DFT results

ScSn3Si4 in Pm-3m, #221 by r2SCAN+rVV10 -> density of states within about 0.2 eV of the Fermi energy 0.583 states/eV per atom
Li2HgSn in F-43m by PBEsol (remark: doubtful) -> density of states within about 0.2 eV of the Fermi energy 0.115 states/eV per atom
Ba2LaNbO6 in P4/mmm, #123, at 7.5 GPa by LDA -> density of states within about 0.2 eV of the Fermi energy 0.183 states/eV per atom
CuPt-ordered Ga2AsSb in R3m by PBEsol (remark: doubtful) -> density of states within about 0.2 eV of the Fermi energy 0.023 states/eV per atom